Compound  System  Method  Remark  Result
copper on the indium site near the interface of a-HfO₂ on a-In₃GaZn₂O₈  z = 0.6 Å into a-In₃GaZn₂O₈ (z = 0 at interface 2), bonding neighbors: 6 O  r2SCAN  one site in one model; one charge is only metastable; a lower electronic state wasn't relaxed  (-1/-2) charge transition level above the a-In₃GaZn₂O₈ VBM 2.40 eV
nitrogen on the oxygen site near the interface of a-Al₂O₃ on a-In₃GaZn₂O₈  z = 5.3 Å into a-Al₂O₃ (z = 0 at interface 1), bonding neighbors: 4 Al  r2SCAN  one site in one model; the same calculation in HSE06 missed its lab check  (+1/0) charge transition level above the a-In₃GaZn₂O₈ VBM 0.43 eV